Computed values

initially bare (-111)-oriented monoclinic ZrO2 with 5.3 × 10¹⁴ S atoms/cm² incorporated in place of O, surface area of 1.33 nm² per cell by r²SCAN+rVV10 -> highest occupied state of the slab's upper half relative to the vacuum level -6.69 eV, conduction band edge of the slab's upper half on the absolute (vacuum) scale -4.23 eV
hydroxylated monoclinic HfO2(-111), with 2.3 terminal OH and 2.3 bridging OH per nm², band of the bend of OH bonded to two Hf (the 3rd highest in wavenumber of 5 such; one mode per cell) at the reacting site after the step O-H* + HfI4 → O-HfI3* + HI, 1.3 nm² cell by GGA-PBEsol (remark: not checked against measurements; the product may have lower forms; rough, from few k-points) -> in-plane IR intensity per cell (x + y) 150 km/mol
surface reaction Al(CH3)3Cl(ads) + Rh(PF3)2(ads) → Rh(CH3)(PF3)2(ads) + Al(CH3)2Cl(ads) on Rh(211) by harmonic transition-state theory on RPBE//rev-vdW-DF2 (remark: only an estimate, as no saddle converged) -> log10 of the reverse rate constant in s⁻¹ at 300 °C, per site at unit coverages -7.7
the gas-phase ion-pair formation e⁻ + TeO2Br2 → TeO2Br⁺ (rearranged) + Br⁻ + e⁻ by CCSD(T)//ωB97X-D3(BJ) (remark: not checked against measurements) -> thermochemical threshold at 0 K 7.99 eV